At the PBEsol level, randomly distributed Ru_Rh substitutional defects in Rh (No. 225) (N_defects/N_sites = 25.0/100) shows a typical Ru–Ru nearest-neighbor distance of 2.62 Å, a typical separation of Ru from its nearest Rh neighbour of 2.63 Å and a typical Rh–Rh nearest-neighbor distance of 2.65 Å.